According to DFT-PBEsol, a (010)-cut slab of Ag2InSn (thickness: approx. 10 Å, indexing: ordered cell, substitution: Al for outermost In) has a theoretical E_gap of 0.00 eV.

According to rev-vdW-DF2, Sn2SSe (space group P21/m, #11) has a V/N of 26.1 Å^3/atom.

At the rigid-ion Morse (force field) level, a (001)-oriented surface of SnGeO4 (space group P-421m, #113) (film thickness 18.3 Å) shows a surface energy γ of 2.83 J m-2.

According to DFT-r2SCAN, a neutral W vacancy in TaWS4 (space group P-6m2) (24-atom cell, from the pure elements) (remark: doubtful: it includes the strain energy of another functional's geometry) has an E_form of 6.37 eV.

According to DFT-PBE, the (11-20) surface of In5NP2As2 (space group R3m) (6.2 Å film) has an average distance from each atom to its closest neighbor of 2.466 Å, a distance between the top and bottom atomic planes of the slab of 4.983 Å and a shortest interatomic distance d_min of 2.102 Å.

According to GFN1-xTB (tight binding), Nb2W2S5Se3 (space group P3m1) has a density of states within about 0.4 eV of the Fermi energy of 0.548 states/eV per atom.

At the PBE+D3(BJ) level, a 2D slab of BiSbSeTe2 (space group C2/m, #12) (1-layer) shows an average distance from each atom to its closest neighbor of 2.984 Å, an out-of-plane distance between the outermost atoms of 7.194 Å, an a of 4.215 Å and a b-axis length of 7.315 Å.

At the PET-OMat-S (machine-learned potential) level, NbCrAlC (space group P-6m2, #187) shows a lowest optical phonon frequency at Γ (imaginary shown as negative) of 84.96 cm^-1.